Simulation summary

According to GLLB-SC, Zn2CdHgS4 (P-42m) has a reciprocal of the direction-averaged inverse hole effective mass of 0.344 m_e.
At the DFT-r2SCAN level, orthorhombic ordered InAs₀.₄Sb₀.₆ (Imm2) (-1.5% equibiaxial strain in (001)) shows an a-axis lattice constant of 4.446 Å, a lattice constant b of 22.25 Å, a cell parameter along the c axis of 6.458 Å, a crystal density of 5.662 g cm⁻³, an average distance from each atom to its closest neighbor of 2.709 Å and a minimum distance from In to its nearest neighbors of 2.645 Å.
According to DFT-HSE06, orthorhombic RuMgO₄ (Pnc2) (+1.6% equibiaxial strain in (001)) (remark: doubtful: it relaxed to a cell whose proportions differ from the given one's by over 8%) has a mean atomic volume of 10.8 Å3/atom.
According to DFT-r2SCAN, In2Ga3P2Sb3 (R3m) has a crystal density of 5.197 g cm⁻³, an average distance from each atom to its closest neighbor of 2.549 Å, an a-axis lattice constant of 4.270 Å, a cell parameter along the c axis of 52.58 Å and an average of the 4 shortest interatomic distances from the Sb site of 2.676 Å.